According to HSE06, a (100) slab of KN₃H₈ in C222₁, no. 20 (2 H termination above 2 H, N, 2 H, 2 N, 2 H and 2 K, from the bulk band edges) has an ionization energy of 5.09 eV. At the HSE06 level, a (111̄) slab of alpha-MoNiO₄ in C2/m, no. 12 (2 O termination above O, from the bulk band edges) shows an ionization energy of 7.75 eV. According to HSE06, a (100) slab of Hf₃Sr₂O₈ in C2/m, no. 12 (Sr termination above 4 O, from the bulk band edges) has an ionization energy of 4.36 eV. At the r2SCAN level, a (0001) slab of 1:2 ordered perovskite Nb₂MgBa₃O₉ (a half-occupied layer of Mg termination above BaO₃, from the bulk band edges) shows an ionization energy of 4.11 eV. At the HSE06 level, a (0001) slab of W₂HfO₈ in P3̄m1, no. 164 (O termination above W, from the bulk band edges) shows an ionization energy of 10.20 eV. At the r2SCAN level, a (100) slab of Al₃O₃N in Pnma, no. 62 (a half-occupied layer of AlON termination above Al₂O₂, AlON and Al₂O₂, from the bulk band edges) shows an ionization energy of 7.35 eV. According to r²SCAN+rVV10, a (101̄) slab of Sr₅BaTe₆ in C2/m, no. 12 (Sr5BaTe6 termination above Sr5BaTe6, from the bulk band edges) has an ionization energy of 4.65 eV. According to HSE06, a (001) slab of FeNaK₂O₃ in Cmme, no. 67 (a half-occupied layer of Na termination above K, from the bulk band edges) has an ionization energy of 3.18 eV. At the r²SCAN+rVV10 level, the (100) surface of LaY3Se6 in P21/m (ending in Se over Y, Se and Se, from the bulk band edges) shows an ionization energy of 5.14 eV. According to HSE06, a (201) slab of NiMg₇O₈ in P4/mmm, no. 123 (Mg₂O₂ termination above MgNiO₂, from the bulk band edges) has an ionization energy of 5.81 eV. At the HSE06 level, a (100) slab of ZnAg₂SiO₄ in I4̄, no. 82 (O termination above O and Ag₂ZnSi, from the bulk band edges) shows an ionization energy of 7.52 eV. According to HSE06, a (101̄0) slab of ScBiO₃ in R3c, no. 161 (O termination above BiSc, from the bulk band edges) has an ionization energy of 6.42 eV. According to r2SCAN, the (001) surface of AgCu2PS4 in I-42m (ending in half a plane of Cu over 2 S, from the bulk band edges) has an ionization energy of 5.07 eV. At the r2SCAN level, the (110) surface of alpha-CaAlF5 in C2/c (ending in F over F and F, from the bulk band edges) shows an ionization energy of 12.76 eV. According to HSE06, the (001) surface of SrBi6O4(PO4)4 in P-1 (ending in Bi over O, from the bulk band edges) has an ionization energy of 6.61 eV. According to r2SCAN, a (111̄) slab of BiKO₂ in C2/c, no. 15 (K termination above O, from the bulk band edges) has an ionization energy of 3.62 eV. At the HSE06 level, the (210) surface of cubic SrHfO3 in Pm-3m (ending in HfO2 over SrO, from the bulk band edges) shows an ionization energy of 6.13 eV. According to HSE06, a (110) slab of ordered In₀.₂₅Ga₀.₇₅Sb in P4̄3m, no. 215 (Ga₂Sb₂ termination above InGaSb₂, from the bulk band edges) has an ionization energy of 4.82 eV. At the r2SCAN level, a (010) slab of gamma-MoCuO₄ (O termination above MoO, Cu, O, O and O, from the bulk band edges) shows an ionization energy of 7.14 eV. At the r²SCAN+rVV10 level, a (001) slab of NdK₂P₂S₇ in P2₁/c, no. 14 (KS termination above P, from the bulk band edges) (remark: 4f levels left out) shows an ionization energy of 5.69 eV. According to HSE06, a (001) slab of SnNa₂O₃ in C2/c, no. 15 (a half-occupied layer of Na termination above 3 O, from the bulk band edges) has an ionization energy of 3.56 eV. According to r2SCAN, a (001) slab of IrSrO₄ in C2/c, no. 15 (O termination above O and SrIr, from the bulk band edges) has an ionization energy of 5.97 eV. At the HSE06 level, the (211) surface of Mg4P6N12Se in I-43m (ending in half a plane of N over N, from the bulk band edges) shows an ionization energy of 7.13 eV. According to HSE06, a (201) slab of As₂Se₃ in C2/m, no. 12 (Se termination above Se and As, from the bulk band edges) has an ionization energy of 5.49 eV.